Calculated properties

Compound  Symmetry  Theory  Remark  Alloy formation enthalpy from the P4/nmm parent compounds ZrTaN and HfTaN [meV per atom]
HfZr3Ta4N4  I4mm, tetragonal  optB86b-vdW  doubtful: it includes the strain energy of another functional's geometry  1.075